BAs (F-43m), slip by 1/2[1-10] on (111), in the shuffle set, with 10×10²⁰ free holes per cm³
functional: DFT-r2SCAN
remark: not checked against measurements
unstable stacking fault energy (relaxed only along the normal): 3072 mJ/m²
fraction of the slip at the energy's maximum (relaxed only along the normal): 0.5
greatest restoring stress (relaxed only along the normal): 31.67 GPa

W (Im-3m), 1/2[1-11](110) slip, in-plane biaxial strain of +2% (positive = tensile)
functional: PBEsol on r2SCAN geometries
remark: not checked against measurements
unstable stacking fault energy (relaxed only along the normal): 1833 mJ/m²